Calculated properties

1. diamond cubic Si (space group Fd-3m), substitutional Zn dopant, charge -1, spin 1/2, about Cs symmetry, nucleus: Zn with 4 Si at 2.35 to 2.50 Å, part of the defect, 2.5 Å from the atom with the most spin: r2SCAN on HSE06 geometries ⁶⁷Zn electric quadrupole coupling e²qQ/h 31.9 MHz, atomic spin population (Voronoi partitioning) 0.113 electrons
2. F on O's site in amorphous Ga-Zn oxide (Ga:Zn = 5:1), at an O site originally bonded to Ga at 1.81 Å, Ga at 1.84 Å, Zn at 2.08 Å, Fermi level at the conduction band minimum, against ½F2 and ½O2: HISS (remark: a learned potential made the glass; not checked against measurements; one site in one model) E^f (q = +1) 0.77 eV, E^f (q = -1) 0.28 eV
3. amorphous In-Ga-Zn-O (In:Ga:Zn = 5:1:6), In atom (bonded to 5 O and 1 H; to 5 O without the defect; 2.02 Å from the defect) at an O vacancy holding two H (charge 0; as two H on metals; the missing O was bonded to 3 In; nearest metals In at 2.0 Å, In at 2.4 Å, In at 2.5 Å, In at 2.6 Å and In at 3.1 Å): HSE06 on r2SCAN geometries (remark: such values missed their lab check, which had only other elements; a learned potential made the glass; includes a lasting rearrangement of the glass) ¹¹⁵In quadrupolar coupling constant C_Q -118 MHz
4. HfO2:B (12.5 cat%) in the monoclinic P21/c phase with compensating V_O on 3.12% of sites, zero external stress, random alloy modelled by one Hf28B4O62 SQS: HSE06 on r2SCAN+rVV10 geometries (remark: not checked against measurements) calculated band gap (counting any defect levels) 5.64 eV
5. first intermediate in the aqueous cleavage of the Si-F bond of Si(OH)F2-F by water, 3 further explicit waters, in pure water, associative path; at this point: adduct: B3LYP-D4/C-PCM Si–F distance to the leaving group 1.691 Å
6. gas-phase dissociative electron attachment e⁻ + GaMePh → GaMe + Ph⁻: B2GP-PLYP-D3(BJ)//ωB97X-D3(BJ) (remark: not checked against measurements) thermodynamic energy threshold E_thr at 0 K 0.91 eV
7. amorphous Al3Ir, melt-quenched, atoms at rest: r2SCAN + Kubo-Greenwood on PBEsol geometries (remark: this method missed its lab check on glasses; a learned potential made the glass) electrical resistivity in the T → 0 limit 225 micro-ohm cm
8. OH-terminated amorphous SiO2 (4.1 OH nm⁻²), reaction OH* + ethanedithiol → C2H5S2* + H2O (ethanedithiol = 1,2-ethanedithiol), lateral cell area 1.45 nm², under 10 Pa of gas: transition-state theory on r2SCAN+rVV10 (remark: not checked against measurements; one patch of a glass that a learned potential made; the slab has a lower form) Arrhenius activation energy for desorption of the gaseous product at 250 °C 0.59 eV, log10(ν_des / s⁻¹) of the gaseous product at 250 °C 16.1, log10 k in s⁻¹ for the product desorption step at 250 °C 10.5